Calculated properties

intermetallic PdAuSn4 (space group No. 123) by HSEsol → DOS within ~0.2 eV of E_F 0.313 states/eV per atom
C1 Mn2 Si2 Zr2 (space group No. 139) by SevenNet-l3i5 (machine-learned potential) → E_f -0.7 eV/atom